Task: estimate the WC result for Cu3YAl2O6 (copper yttrium aluminum oxide) (C2/m, #12) (remark: doubtful: it includes the strain energy of another functional's geometry).
Answer: energy of mixing from CuAlO2 and CuYO2 in the R-3m structure 75.42 meV/atom